DFT results

compound; space group; theory; remark; onset of direct absorption at 1 per μm [eV]; computed onset above band gap [eV]; onset of direct absorption at 10 per μm [eV]; direct absorption at 589 nm [per μm]; efficiency of an ideal solar cell 0.5 μm thick by direct absorption [%]
C₁₆H₁₁FO₄; No. 2; r2SCAN+rVV10 shifted to the HSE06 gap; -; 2.85; 0.00; 2.98; 0.00; 6.3
Zn₄B₂O₇; No. 5; r2SCAN shifted to the HSE06 gap; -; 3.99; 0.22; 5.61; 0.00; 0.0
C₁₄H₈AgN₃O₃; No. 2; r2SCAN+rVV10 shifted to the HSE06 gap; -; 2.89; 0.05; 3.36; 0.00; 5.5
Tm(OH)₂Cl; No. 11; r2SCAN+rVV10 shifted to the HSE06 gap; 4f levels left out; 7.01; 0.74; 7.36; 0.00; 0.0
Cs(NH₃)OH; No. 12; r2SCAN+rVV10 shifted to the HSE06 gap; -; 5.78; 0.29; 6.60; 0.00; 0.0
barium hypomanganate; No. 166; r2SCAN+U shifted to the HSE06 gap; -; 3.54; 0.04; 3.81; 0.00; 1.1
C₆H₆CdN₄O₄; No. 2; r2SCAN+rVV10 shifted to the HSE06 gap; -; 3.63; 0.05; 3.68; 0.00; 0.8
Sr2PdTeO6; C2/m; r2SCAN shifted to the HSE06 gap; -; 3.62; 0.40; 4.76; 0.00; 1.0